Relaxed structures from a DFT study of these cases:
- HfCl4 adsorbed on a full inhibitor layer of 1-hexyne (bound by BuCCH + OH* → C6H9* + H2O; 5.0 per nm²) on amorphous HfO2 with 6.7 OH per nm²
- the reaction O-H* + HfCl4 → O-HfCl3* + HCl at a full inhibitor layer of 1-hexyne (bound by BuCCH + OH* → C6H9* + H2O; 5.0 per nm²) on amorphous HfO2 with 6.7 OH per nm²
- the reaction HfCl4 → HfCl3* + Cl* at a full inhibitor layer of 1-hexyne (bound by BuCCH + OH* → C6H9* + H2O; 5.0 per nm²) on amorphous HfO2 with 6.7 OH per nm²
- HfCl4 adsorbed on a full inhibitor layer of 1-hexyne (bound by BuCCH + OH* → C6H9* + H2O; 5.0 per nm²), less one molecule per cell, on amorphous HfO2 with 6.7 OH per nm²
- the reaction O-H* + HfCl4 → O-HfCl3* + HCl at a full inhibitor layer of 1-hexyne (bound by BuCCH + OH* → C6H9* + H2O; 5.0 per nm²), less one molecule per cell, on amorphous HfO2 with 6.7 OH per nm²
- the reaction HfCl4 → HfCl3* + Cl* at a full inhibitor layer of 1-hexyne (bound by BuCCH + OH* → C6H9* + H2O; 5.0 per nm²), less one molecule per cell, on amorphous HfO2 with 6.7 OH per nm²

They can include metastable forms and reference structures, such as a clean host or a free molecule. Learned potentials proposed many of the starting structures, and made any amorphous part.

A slab (C36Cl4H62Hf29O57), relaxed in r2SCAN+rVV10 with the first 49 atoms held:
188
Lattice="11.0452 0 0 -0.3012 10.8186 0 0 0 32.5" pbc="T T F"
H 3.936 6.808 6
O 4.147 7.473 6.655
H 0.503 1.544 7.021
H 2.618 3.776 7.005
O 1.034 0.885 7.479
O 1.971 3.436 7.627
H 6.892 8.544 7.691
O 1.544 9.102 7.869
O 9.528 8.735 8.066
Hf 3.057 7.979 8.209
H 4.377 10.627 8.22
O 2.018 6.307 8.3
O 4.565 9.685 8.312
O 6.901 8.257 8.61
Hf -0.088 9.996 8.559
O 10.165 4.413 8.75
Hf 2.333 1.742 8.914
O 4.261 1.958 8.916
Hf 1.026 4.792 8.981
H 6.879 6.044 8.958
O 9.872 0.572 9.287
O 6.962 5.309 9.578
O 7.571 2.533 9.751
Hf 8.725 8.243 9.782
O 1.72 0.124 9.932
Hf 5.617 9.168 10.042
O 1.548 3.061 10.13
Hf 8.717 4.309 10.109
O 3.958 7.954 10.117
Hf 5.618 2.347 10.356
O 9.403 6.454 10.389
O 10.53 9.066 10.431
O 5.564 0.263 10.567
Hf 8.797 1.012 10.78
O 7.66 9.826 10.836
O 0.983 5.385 10.872
O 5.046 4.194 10.951
O 6.887 7.56 10.973
O 9.74 2.813 11.216
Hf 6.206 5.764 11.69
O 1.466 8.172 11.661
Hf 0.733 10.249 11.7
Hf -0.152 6.857 11.828
Hf 0.517 3.438 11.92
O 7.726 4.499 11.956
O 4.279 2.079 12.061
O 6.846 1.814 12.203
Hf 3.387 7.977 12.179
O 5.192 9.052 12.168
O 9.971 0.182 12.244
O 1.002 1.493 12.329
O 4.185 6.123 12.353
O 2.803 10.18 12.534
Hf 5.124 0.282 12.642
O 10.299 5.046 12.587
Hf 4.039 3.948 12.81
O 9.395 8.09 12.821
Hf 7.382 8.702 12.752
O 2.085 4.028 13.156
O 6.742 6.893 13.458
O 6.695 10.465 13.496
Hf 7.469 3.153 13.566
O 5.795 4.345 13.631
O 0.433 9.908 13.716
Hf 10.782 1.09 13.961
O 0.326 6.886 13.976
O -0.048 3.176 14.178
O 2.944 8.074 14.242
O 8.857 1.793 14.257
O 4.422 0.065 14.566
Hf 10.276 5.142 14.567
O 8.296 4.828 14.699
O 3.887 2.809 14.833
Hf 10.156 8.638 14.775
Hf 2.203 10.079 14.796
H 5.689 5.032 14.899
O 7.915 8.718 14.871
O 1.574 1.228 15.027
O 6.527 1.904 14.999
Hf 7.887 0.191 15.146
Hf 1.905 3.339 15.137
O 3.191 5.232 15.268
Hf 7.454 6.635 15.329
O 9.59 10.547 15.285
Hf 1.914 6.835 15.482
O 0.796 5.013 15.751
O 5.807 5.526 15.818
O 0.946 8.668 15.846
Hf 4.856 1.458 15.943
O 9.495 6.887 15.88
O 6.106 10.749 16.586
H 10.867 1.666 16.651
H 5.915 9.852 16.89
H 8.371 2.21 17.011
Hf 4.26 4.936 16.999
C 2.883 10.772 16.975
C 3.344 7.033 17.348
C 2.445 3.449 17.407
C 7.062 7.654 17.403
H 8.852 0.541 17.477
C 10.431 1.981 17.598
C 5.44 3.019 17.581
C 8.968 1.607 17.709
H 10.569 3.058 17.712
Cl 8.258 4.848 17.761
C 3.375 0.424 18.099
Hf 9.227 7.032 18.102
Cl 0.395 6.266 18.186
Cl 9.857 9.346 18.175
C 6.127 2.317 18.316
C 2.924 7.696 18.295
H -0.021 1.474 18.363
C 6.5 8.101 18.4
C 2.179 3.709 18.581
H 6.737 0.489 19.066
C 8.437 1.818 19.118
C 4.793 5.244 19.146
H 1.435 8.86 19.086
C 6.933 1.552 19.242
H 5.168 9.478 19.155
H 3.889 1.949 19.421
H 8.648 2.84 19.437
C 2.382 8.414 19.418
C 3.564 0.905 19.462
C 5.768 8.637 19.528
H 10.756 4.241 19.693
H 3.053 9.242 19.651
H 8.963 1.145 19.805
H 4.395 0.353 19.917
H 5.065 7.86 19.855
H 1.576 1.48 20.016
C 1.851 4.032 19.957
H 2.074 5.091 20.095
H 6.592 1.779 20.26
H 0.181 2.691 20.343
C 5.276 5.223 20.273
H 1.602 10.626 20.337
C 2.344 0.801 20.381
C 0.4 3.76 20.388
H 7.465 9.704 20.367
Cl 9.089 6.839 20.488
H 1.359 6.864 20.502
H 2.544 3.509 20.622
C 2.161 7.577 20.691
C 6.629 9.089 20.717
H 3.066 7.004 20.916
H 7.082 8.206 21.168
H 5.411 10.753 21.349
H 6.951 5.545 21.452
H 9.025 4.178 21.624
C 5.921 5.189 21.573
H 0.855 8.993 21.618
C 2.717 1.131 21.824
C 0.131 4.276 21.794
H 0.181 5.367 21.781
C 5.832 9.838 21.774
H 3.17 2.128 21.871
H 6.003 4.153 21.928
C 1.772 8.451 21.872
H 2.547 9.208 22.035
H 4.976 9.229 22.089
H 3.501 0.441 22.157
H 5.041 7.035 22.244
C 9.809 3.841 22.305
H 0.719 1.698 22.447
H 9.742 2.752 22.379
H 0.918 3.936 22.478
C 5.225 6.033 22.646
H 7.824 0.021 22.683
H 1.143 0.037 22.84
C 1.533 1.054 22.779
H 4.24 5.606 22.864
C 6.692 10.193 22.978
H 0.703 6.988 23.063
C 1.552 7.666 23.157
H 9.596 4.259 23.291
H 2.431 7.07 23.41
H 7.12 9.296 23.431
H 7.022 6.579 23.678
H 6.117 10.716 23.745
H 1.814 1.366 23.787
C 6.044 6.148 23.923
H 1.351 8.335 23.996
H 6.246 5.147 24.32
H 5.144 8 24.6
C 5.351 6.996 24.981
H 4.397 6.554 25.274
H 5.961 7.101 25.88

A slab (C36H62Hf28O57), relaxed in r2SCAN+rVV10 with the first 49 atoms held:
183
Lattice="11.0452 0 0 -0.3012 10.8186 0 0 0 32.5" pbc="T T F"
H 3.936 6.808 6
O 4.147 7.473 6.655
H 0.503 1.544 7.021
H 2.618 3.776 7.005
O 1.034 0.885 7.479
O 1.971 3.436 7.627
H 6.892 8.544 7.691
O 1.544 9.102 7.869
O 9.528 8.735 8.066
Hf 3.057 7.979 8.209
H 4.377 10.627 8.22
O 2.018 6.307 8.3
O 4.565 9.685 8.312
O 6.901 8.257 8.61
Hf -0.088 9.996 8.559
O 10.165 4.413 8.75
Hf 2.333 1.742 8.914
O 4.261 1.958 8.916
Hf 1.026 4.792 8.981
H 6.879 6.044 8.958
O 9.872 0.572 9.287
O 6.962 5.309 9.578
O 7.571 2.533 9.751
Hf 8.725 8.243 9.782
O 1.72 0.124 9.932
Hf 5.617 9.168 10.042
O 1.548 3.061 10.13
Hf 8.717 4.309 10.109
O 3.958 7.954 10.117
Hf 5.618 2.347 10.356
O 9.403 6.454 10.389
O 10.53 9.066 10.431
O 5.564 0.263 10.567
Hf 8.797 1.012 10.78
O 7.66 9.826 10.836
O 0.983 5.385 10.872
O 5.046 4.194 10.951
O 6.887 7.56 10.973
O 9.74 2.813 11.216
Hf 6.206 5.764 11.69
O 1.466 8.172 11.661
Hf 0.733 10.249 11.7
Hf -0.152 6.857 11.828
Hf 0.517 3.438 11.92
O 7.726 4.499 11.956
O 4.279 2.079 12.061
O 6.846 1.814 12.203
Hf 3.387 7.977 12.179
O 5.192 9.052 12.168
O 9.967 0.179 12.254
O 0.997 1.493 12.336
O 4.182 6.122 12.357
O 2.802 10.181 12.539
Hf 5.138 0.29 12.636
O 10.284 5.04 12.59
Hf 7.376 8.704 12.742
Hf 4.044 3.953 12.812
O 9.399 8.1 12.777
O 2.085 4.014 13.168
O 6.757 6.889 13.464
O 6.684 10.469 13.488
Hf 7.487 3.152 13.582
O 5.803 4.322 13.619
O 0.439 9.919 13.714
O 0.39 6.87 13.916
Hf 10.787 1.077 13.977
O -0.045 3.162 14.203
O 8.861 1.754 14.258
O 2.974 8.107 14.255
O 4.418 0.1 14.559
Hf 10.244 5.147 14.575
Hf 10.139 8.613 14.729
O 8.295 4.708 14.819
O 7.923 8.762 14.839
Hf 2.215 10.08 14.773
O 3.893 2.837 14.919
H 5.773 4.926 14.948
O 1.581 1.237 15.043
O 6.538 1.912 15.023
Hf 7.898 0.161 15.138
Hf 1.886 3.342 15.145
O 3.199 5.26 15.229
Hf 7.472 6.684 15.35
Hf 1.882 6.823 15.412
O 9.611 10.526 15.358
O 9.483 6.844 15.612
O 0.754 5.048 15.816
O 0.908 8.647 15.833
O 5.881 5.398 15.866
Hf 4.884 1.442 15.964
O 6.14 10.757 16.6
H 10.855 1.564 16.735
H 6.01 9.835 16.9
H 8.359 1.998 17.043
Hf 4.26 4.895 16.958
C 2.885 10.725 16.963
C 6.731 7.669 17.215
C 2.387 3.454 17.418
C 3.003 6.726 17.515
C 10.423 1.965 17.65
H 10.524 3.053 17.642
C 5.374 2.984 17.679
H 8.899 0.45 17.755
C 8.981 1.543 17.83
C 2.197 7.485 18.049
C 3.299 0.337 18.111
C 6.138 8.174 18.16
H 0.977 9.156 18.205
C 6.084 2.319 18.425
H 0.004 1.578 18.456
C 2.144 3.757 18.583
H 10.561 7.152 18.605
C 1.318 8.323 18.827
H 5.048 9.751 18.964
C 4.763 5.364 19.106
H 6.802 0.544 19.234
C 8.42 1.977 19.178
H 8.545 3.057 19.297
C 5.435 8.775 19.277
C 6.94 1.623 19.359
C 0.133 7.553 19.417
C 3.391 0.758 19.502
H 3.8 1.774 19.535
H 4.562 8.153 19.51
H 1.917 8.745 19.645
H 10.767 4.588 19.69
H 9.812 9.182 19.765
C 1.825 4.158 19.938
H 4.117 0.116 20.011
H 1.442 1.537 19.967
H 8.994 1.495 19.979
H 2.109 5.212 20.023
H 0.516 6.697 19.978
H 1.226 10.619 20.069
H 0.043 2.946 20.19
C 2.078 0.715 20.292
C 0.357 3.98 20.343
C 4.839 5.545 20.317
C 10.34 8.417 20.348
H 7.238 9.45 20.255
H 6.613 1.877 20.375
H 8.682 7.027 20.51
C 6.316 8.92 20.521
H 2.474 3.623 20.643
H 6.625 7.92 20.83
H -0.036 8.951 21.032
C 9.356 7.592 21.16
H 3.339 7.419 21.447
H 5.377 10.656 21.382
H 9.028 4.611 21.604
C 4.778 5.842 21.742
C 5.629 9.632 21.677
C 2.332 0.803 21.792
C 0.128 4.359 21.799
H 9.888 6.882 21.794
H 8.744 8.219 21.809
H 0.374 5.417 21.943
H 4.676 9.137 21.894
H 2.877 1.727 22.018
H 2.636 5.907 21.975
H 5.638 6.458 22.037
C 3.485 6.575 22.133
H 2.697 10.803 22.088
H 9.512 3.024 22.196
C 9.743 4.092 22.247
H 0.368 1.548 22.335
H 4.861 4.922 22.337
H 0.829 3.803 22.434
H 0.222 10.618 22.445
C 1.05 0.742 22.611
H 7.425 10.202 22.752
C 6.485 9.673 22.936
H 2.059 8.689 23.24
H 9.572 4.422 23.273
H 6.737 8.665 23.274
C 3.465 7.071 23.571
H 1.252 0.825 23.68
H 1.305 7.176 23.744
H 4.328 7.722 23.748
H 5.973 10.182 23.755
C 2.177 7.82 23.894
H 3.581 6.219 24.251
H 2.157 8.176 24.925

A slab (C30Cl4H54Hf29O58), relaxed in r2SCAN+rVV10 with the first 49 atoms held:
175
Lattice="11.0452 0 0 -0.3012 10.8186 0 0 0 32.5" pbc="T T F"
H 3.936 6.808 6
O 4.147 7.473 6.655
H 0.503 1.544 7.021
H 2.618 3.776 7.005
O 1.034 0.885 7.479
O 1.971 3.436 7.627
H 6.892 8.544 7.691
O 1.544 9.102 7.869
O 9.528 8.735 8.066
Hf 3.057 7.979 8.209
H 4.377 10.627 8.22
O 2.018 6.307 8.3
O 4.565 9.685 8.312
O 6.901 8.257 8.61
Hf -0.088 9.996 8.559
O 10.165 4.413 8.75
Hf 2.333 1.742 8.914
O 4.261 1.958 8.916
Hf 1.026 4.792 8.981
H 6.879 6.044 8.958
O 9.872 0.572 9.287
O 6.962 5.309 9.578
O 7.571 2.533 9.751
Hf 8.725 8.243 9.782
O 1.72 0.124 9.932
Hf 5.617 9.168 10.042
O 1.548 3.061 10.13
Hf 8.717 4.309 10.109
O 3.958 7.954 10.117
Hf 5.618 2.347 10.356
O 9.403 6.454 10.389
O 10.53 9.066 10.431
O 5.564 0.263 10.567
Hf 8.797 1.012 10.78
O 7.66 9.826 10.836
O 0.983 5.385 10.872
O 5.046 4.194 10.951
O 6.887 7.56 10.973
O 9.74 2.813 11.216
Hf 6.206 5.764 11.69
O 1.466 8.172 11.661
Hf 0.733 10.249 11.7
Hf -0.152 6.857 11.828
Hf 0.517 3.438 11.92
O 7.726 4.499 11.956
O 4.279 2.079 12.061
O 6.846 1.814 12.203
Hf 3.387 7.977 12.179
O 5.192 9.052 12.168
O 9.954 0.184 12.271
O 0.994 1.492 12.346
O 4.182 6.122 12.359
O 2.793 10.186 12.544
Hf 5.149 0.295 12.641
O 10.282 5.033 12.589
Hf 7.383 8.704 12.738
Hf 4.05 3.947 12.82
O 9.402 8.104 12.779
O 2.082 4.021 13.161
O 6.761 6.895 13.466
O 6.69 10.467 13.487
Hf 7.472 3.157 13.592
O 5.8 4.328 13.637
O 0.435 9.914 13.722
O 0.38 6.871 13.899
Hf 10.785 1.074 13.994
O -0.04 3.156 14.211
O 2.985 8.104 14.238
O 8.857 1.762 14.3
O 4.443 0.069 14.558
Hf 10.239 5.149 14.571
Hf 10.146 8.614 14.74
O 8.284 4.717 14.828
O 7.936 8.771 14.832
Hf 2.233 10.077 14.76
O 3.868 2.78 14.854
O 6.508 1.891 14.998
H 5.731 5.001 15.007
Hf 7.9 0.152 15.142
O 1.576 1.223 15.061
Hf 1.894 3.349 15.119
O 3.212 5.215 15.236
Hf 7.479 6.697 15.358
Hf 1.887 6.827 15.378
O 9.619 10.537 15.4
O 9.495 6.841 15.597
O 0.766 5.043 15.794
O 0.934 8.618 15.846
O 5.837 5.498 15.896
Hf 4.869 1.454 15.964
O 6.548 0.05 16.704
C 3.017 10.557 16.941
Hf 4.191 5.007 17.017
H 6.138 9.999 17.127
O 2.922 6.739 17.189
C 7.029 7.705 17.312
H 0.747 0.812 17.397
C 2.529 3.444 17.469
C 5.374 3.028 17.598
H 8.705 3.969 17.73
H 10.671 2.113 17.79
C 1.652 2.629 17.753
H 10.62 9.745 17.941
H 0.028 5.131 18.035
H 2.963 7.252 18
C 0.601 1.676 18.054
C 3.36 10.412 18.113
C 6.221 3.331 18.435
H 8.007 5.451 18.372
C 7.052 8.164 18.448
C 8.41 4.473 18.658
H 10.258 6.537 18.711
C 10.675 5.556 18.958
C 10.597 9.633 19.027
C 4.566 5.841 19.066
C 7.294 3.666 19.338
H 9.862 8.859 19.256
H 0.536 9.261 19.331
H 9.587 0.489 19.402
H 6.019 0.217 19.496
C 0.565 1.213 19.515
C 3.733 10.185 19.498
C 9.613 4.655 19.57
H 0.472 5.703 19.637
H 4.112 9.158 19.594
C 10.566 0.121 19.738
H 7.698 2.728 19.742
H 1.557 0.844 19.792
H 4.748 1.376 19.795
H 10.043 3.672 19.801
C 7.083 8.555 19.846
C 5.074 0.361 20.031
H 7.652 9.484 19.982
H 2.835 10.238 20.129
H 0.354 2.075 20.159
H 6.89 4.226 20.191
C 4.35 6.299 20.183
H 6.063 8.767 20.182
H 8.669 7.206 20.418
H 9.274 5.061 20.53
H 7.045 6.559 20.61
C 7.657 7.457 20.749
H 2.208 7.795 20.663
H 10.173 10.763 20.816
Cl 3.208 3.303 21.023
H 1.897 6.193 21.283
C 5.281 0.22 21.531
C 3.945 6.818 21.478
C 2.44 7.12 21.495
H 7.336 0.906 21.594
H 4.502 7.732 21.721
H 6.143 2.185 21.835
H 5.225 10 21.779
H 0.242 8.756 21.92
H 4.334 0.431 22.041
C 6.373 1.14 22.058
C 7.677 7.855 22.219
H 4.188 6.099 22.274
H 8.427 8.638 22.377
H -0.122 7.13 22.49
H 6.712 8.299 22.491
C 0.447 8.035 22.717
Cl 0.02 4.1 22.838
C 1.936 7.724 22.795
Hf 1.996 2.916 22.919
H 8.895 6.178 22.861
H 7.162 5.92 23.043
H 2.499 8.639 23.018
Cl 1.538 0.661 23.122
H 6.494 1.045 23.139
C 7.956 6.667 23.13
H 2.131 7.032 23.623
H 0.063 8.448 23.651
H 8.025 6.964 24.178
Cl 3.238 3.64 24.721

A slab (C30Cl4H54Hf29O58), relaxed in r2SCAN+rVV10 with the first 49 atoms held:
175
Lattice="11.0452 0 0 -0.3012 10.8186 0 0 0 32.5" pbc="T T F"
H 3.936 6.808 6
O 4.147 7.473 6.655
H 0.503 1.544 7.021
H 2.618 3.776 7.005
O 1.034 0.885 7.479
O 1.971 3.436 7.627
H 6.892 8.544 7.691
O 1.544 9.102 7.869
O 9.528 8.735 8.066
Hf 3.057 7.979 8.209
H 4.377 10.627 8.22
O 2.018 6.307 8.3
O 4.565 9.685 8.312
O 6.901 8.257 8.61
Hf -0.088 9.996 8.559
O 10.165 4.413 8.75
Hf 2.333 1.742 8.914
O 4.261 1.958 8.916
Hf 1.026 4.792 8.981
H 6.879 6.044 8.958
O 9.872 0.572 9.287
O 6.962 5.309 9.578
O 7.571 2.533 9.751
Hf 8.725 8.243 9.782
O 1.72 0.124 9.932
Hf 5.617 9.168 10.042
O 1.548 3.061 10.13
Hf 8.717 4.309 10.109
O 3.958 7.954 10.117
Hf 5.618 2.347 10.356
O 9.403 6.454 10.389
O 10.53 9.066 10.431
O 5.564 0.263 10.567
Hf 8.797 1.012 10.78
O 7.66 9.826 10.836
O 0.983 5.385 10.872
O 5.046 4.194 10.951
O 6.887 7.56 10.973
O 9.74 2.813 11.216
Hf 6.206 5.764 11.69
O 1.466 8.172 11.661
Hf 0.733 10.249 11.7
Hf -0.152 6.857 11.828
Hf 0.517 3.438 11.92
O 7.726 4.499 11.956
O 4.279 2.079 12.061
O 6.846 1.814 12.203
Hf 3.387 7.977 12.179
O 5.192 9.052 12.168
O 9.955 0.184 12.271
O 0.993 1.492 12.344
O 4.182 6.121 12.359
O 2.794 10.186 12.545
Hf 5.15 0.295 12.642
O 10.283 5.033 12.59
Hf 7.383 8.704 12.738
Hf 4.051 3.947 12.818
O 9.401 8.104 12.78
O 2.083 4.022 13.162
O 6.759 6.895 13.467
O 6.692 10.467 13.486
Hf 7.471 3.157 13.593
O 5.799 4.327 13.638
O 0.435 9.912 13.722
O 0.379 6.873 13.901
Hf 10.785 1.074 13.992
O -0.039 3.157 14.212
O 2.985 8.101 14.237
O 8.857 1.764 14.3
O 4.445 0.067 14.559
Hf 10.238 5.151 14.572
Hf 10.145 8.614 14.74
O 8.283 4.717 14.828
O 7.934 8.771 14.834
Hf 2.234 10.08 14.759
O 3.869 2.78 14.862
O 6.508 1.889 14.996
H 5.725 4.998 15.013
Hf 7.899 0.153 15.142
O 1.58 1.221 15.053
Hf 1.895 3.354 15.119
O 3.207 5.205 15.248
Hf 7.474 6.697 15.357
Hf 1.889 6.828 15.38
O 9.618 10.537 15.399
O 9.49 6.842 15.6
O 0.763 5.046 15.796
O 0.934 8.616 15.848
O 5.832 5.496 15.9
Hf 4.869 1.453 15.966
O 6.544 0.046 16.703
C 3.001 10.572 16.943
Hf 4.19 4.999 17.03
H 6.136 9.993 17.124
O 2.943 6.748 17.184
H 0.662 0.867 17.297
C 6.996 7.71 17.306
C 2.521 3.442 17.484
H 10.621 2.209 17.639
C 5.4 3.025 17.599
C 1.616 2.645 17.731
H 8.734 4.066 17.685
C 0.513 1.727 17.958
H 0.028 5.341 18.012
H 2.971 7.261 17.996
H -0.122 9.693 17.979
C 3.284 10.446 18.132
H 7.951 5.5 18.339
C 6.267 3.324 18.417
C 6.972 8.175 18.439
C 8.415 4.547 18.617
H 10.116 6.699 18.6
H 9.429 0.497 18.926
C 10.61 5.771 18.901
H 9.639 8.922 18.897
C 10.471 9.624 18.972
C 4.524 5.79 19.101
C 7.353 3.672 19.301
C 0.347 1.236 19.4
C 10.309 0.162 19.492
H 5.882 0.283 19.495
C 9.611 4.806 19.522
C 3.597 10.259 19.538
H 0.365 6.021 19.601
H 0.175 9.19 19.642
H 1.302 0.833 19.748
H 7.807 2.74 19.664
H 3.943 9.227 19.688
H 4.625 1.445 19.838
H 10.105 3.855 19.751
C 6.952 8.588 19.831
H 0.097 2.09 20.041
H 7.465 9.55 19.962
C 4.953 0.426 20.057
H 5.913 8.745 20.14
H 2.681 10.362 20.134
H 6.953 4.19 20.181
C 4.312 6.2 20.237
H 9.984 0.064 20.534
H 9.252 5.193 20.482
H 8.605 7.35 20.465
H 7.019 6.601 20.613
C 7.568 7.537 20.761
H 2.137 7.683 20.908
Cl 2.835 3.224 21.218
H 1.899 5.985 21.254
C 5.209 0.27 21.548
H 7.272 0.927 21.515
C 3.915 6.647 21.562
C 2.399 6.888 21.617
H 6.112 2.217 21.84
H 4.446 7.567 21.841
H 5.139 10.043 21.778
C 6.339 1.165 22.034
H 4.288 0.498 22.098
C 7.513 7.944 22.229
H 4.189 5.898 22.316
H 0.016 8.102 22.284
H 8.237 8.745 22.419
H 6.527 8.367 22.454
H -0.091 6.394 22.695
Cl 1.295 0.123 22.756
Cl 10.41 3.378 22.752
Hf 1.462 2.426 22.87
H 8.734 6.295 22.933
H 6.999 6.004 23.036
C 1.874 7.235 23.001
C 0.355 7.345 22.997
H 6.515 1.05 23.105
C 7.775 6.766 23.158
H 2.324 8.172 23.348
H 2.185 6.46 23.713
H -0.043 7.607 23.979
H 7.789 7.068 24.206
Cl 2.385 3.019 24.893

A slab (C30Cl4H54Hf29O58), relaxed in r2SCAN+rVV10 with the first 49 atoms held:
175
Lattice="11.0452 0 0 -0.3012 10.8186 0 0 0 32.5" pbc="T T F"
H 3.936 6.808 6
O 4.147 7.473 6.655
H 0.503 1.544 7.021
H 2.618 3.776 7.005
O 1.034 0.885 7.479
O 1.971 3.436 7.627
H 6.892 8.544 7.691
O 1.544 9.102 7.869
O 9.528 8.735 8.066
Hf 3.057 7.979 8.209
H 4.377 10.627 8.22
O 2.018 6.307 8.3
O 4.565 9.685 8.312
O 6.901 8.257 8.61
Hf -0.088 9.996 8.559
O 10.165 4.413 8.75
Hf 2.333 1.742 8.914
O 4.261 1.958 8.916
Hf 1.026 4.792 8.981
H 6.879 6.044 8.958
O 9.872 0.572 9.287
O 6.962 5.309 9.578
O 7.571 2.533 9.751
Hf 8.725 8.243 9.782
O 1.72 0.124 9.932
Hf 5.617 9.168 10.042
O 1.548 3.061 10.13
Hf 8.717 4.309 10.109
O 3.958 7.954 10.117
Hf 5.618 2.347 10.356
O 9.403 6.454 10.389
O 10.53 9.066 10.431
O 5.564 0.263 10.567
Hf 8.797 1.012 10.78
O 7.66 9.826 10.836
O 0.983 5.385 10.872
O 5.046 4.194 10.951
O 6.887 7.56 10.973
O 9.74 2.813 11.216
Hf 6.206 5.764 11.69
O 1.466 8.172 11.661
Hf 0.733 10.249 11.7
Hf -0.152 6.857 11.828
Hf 0.517 3.438 11.92
O 7.726 4.499 11.956
O 4.279 2.079 12.061
O 6.846 1.814 12.203
Hf 3.387 7.977 12.179
O 5.192 9.052 12.168
O 9.96 0.185 12.268
O 0.995 1.495 12.34
O 4.182 6.121 12.356
O 2.795 10.184 12.544
Hf 5.153 0.296 12.642
O 10.284 5.034 12.593
Hf 7.383 8.702 12.74
Hf 4.05 3.944 12.814
O 9.397 8.104 12.782
O 2.082 4.033 13.162
O 6.758 6.892 13.462
O 6.697 10.468 13.482
Hf 7.473 3.159 13.592
O 5.798 4.325 13.631
O 0.437 9.91 13.722
O 0.375 6.875 13.907
Hf 10.79 1.074 13.99
O -0.034 3.159 14.215
O 2.978 8.096 14.238
O 8.862 1.768 14.3
O 4.445 0.079 14.554
Hf 10.235 5.156 14.578
Hf 10.141 8.615 14.743
O 8.279 4.718 14.829
O 7.925 8.767 14.842
Hf 2.241 10.083 14.756
O 3.868 2.789 14.854
O 1.596 1.22 15.034
O 6.508 1.891 14.985
H 5.707 4.988 15.006
Hf 7.895 0.158 15.139
Hf 1.896 3.365 15.118
O 3.188 5.2 15.279
Hf 7.461 6.69 15.353
Hf 1.882 6.835 15.394
O 9.615 10.538 15.387
O 9.479 6.846 15.607
O 0.749 5.054 15.812
O 5.814 5.494 15.887
O 0.927 8.617 15.858
Hf 4.87 1.468 15.963
O 6.515 0.04 16.68
C 2.986 10.6 16.942
H 10.711 2.153 17.028
Hf 4.188 5.01 17.051
H 6.081 9.974 17.064
O 2.988 6.789 17.182
H 0.762 0.821 17.328
C 6.863 7.677 17.28
C 2.528 3.44 17.494
C 5.479 3.047 17.57
C 0.43 1.781 17.731
C 1.574 2.68 17.672
H 8.984 4.054 17.909
H 10.601 9.865 17.868
H 2.996 7.321 17.981
H 9.012 0.786 18.144
H 7.996 5.51 18.056
C 3.089 10.731 18.16
H 0.117 5.425 18.332
H 10.148 6.869 18.339
C 6.553 8.219 18.333
C 6.325 3.421 18.38
C 8.454 4.694 18.626
H 9.123 9.208 18.558
C 9.936 9.919 18.732
C 9.693 0.507 18.962
C 10.553 6.072 18.969
C 10.782 1.575 19.082
C 4.399 5.649 19.194
C 7.333 3.89 19.304
H 10.353 2.522 19.42
H 6.291 9.928 19.52
C 3.404 0.04 19.608
C 9.424 5.297 19.631
C 6.211 8.835 19.602
H 10.501 9.576 19.606
H 3.921 2.13 19.704
H 0.168 6.529 19.711
H 5.295 1.055 19.793
H 0.471 1.275 19.838
H 7.754 3.024 19.835
H 5.162 8.607 19.829
H 9.083 0.518 19.873
H 2.37 0.171 19.952
H 3.449 9.913 20.043
C 4.265 1.188 20.141
H 6.833 4.513 20.058
H 9.838 4.485 20.253
H 8.867 5.947 20.314
C 4.29 5.961 20.376
H 8.134 8.489 20.527
C 7.076 8.354 20.774
Cl 1.695 3.938 20.888
H 6.917 7.278 20.9
H 3.315 8.302 21.374
H 2.083 7.067 21.523
C 4.237 1.278 21.658
H 4.829 3.358 21.694
C 4.097 6.335 21.768
H 6.165 2.232 21.926
H 6.923 10.168 21.915
H 3.203 1.43 21.992
C 3.027 7.419 21.955
H 4.565 0.326 22.094
C 6.747 9.095 22.062
C 5.114 2.415 22.168
H 5.044 6.687 22.199
H 5.675 8.992 22.276
H 3.817 5.448 22.352
Cl 9.731 2.312 22.506
Hf 0.327 3.929 22.718
H 2.158 9.844 23.036
Cl 10.455 6.018 23.066
H 0.847 8.669 23.147
H 8.631 8.721 23.066
C 7.56 8.596 23.249
H 5.035 2.534 23.25
H 7.382 7.532 23.427
C 2.823 7.815 23.41
C 1.817 8.949 23.564
H 3.786 8.113 23.842
H 2.491 6.941 23.982
H 7.313 9.137 24.164
Cl 1.663 3.41 24.521
H 1.668 9.215 24.611
